Calculated properties

Q: What does r2SCAN on r2SCAN+rVV10 geometries give for a surface Hf atom (bonded to 7 O; 1.8 Å below the adsorbate-free surface's top heavy atom) beside intact adsorbed HfCl4 on hydroxylated (-111) surface of monoclinic HfO2 with 2.3 terminal and 2.3 bridging OH groups per nm² (at a coverage of 0.76/nm²) (remark: partly dissociated, with a bond stretched by over 18%; at best metastable, as a reacted form is lower; a bond of the surface opens)?
A: The Bader charge of Hf (ground state) is 2.66 e and the Bader charge of Hf (with the core hole, counting its charge) is 2.81 e.